DFT results

According to DFT (PBEsol), ordered In0.4Ga0.6As (space group C2) has a volume of 24.9 Å³ per atom.

At the r2SCAN meta-GGA level, a Re atom occupying a W lattice site in D019 WIr3 (1-in-6 replacement) shows a substitution energy of 0.95 eV.

According to AM05, the (110) surface of Hf2CN (space group P4/mmm) (slab thickness = 9.1 Å) (remark: doubtful: it includes the strain energy of another functional's geometry) has a surface energy of 1.67 J/m².

At the SevenNet-0 (machine-learned potential) level, the (100) surface of Ti2NbN3 (space group C2/m) (slab thickness = 12.9 Å) shows a surface energy of 0.90 J/m².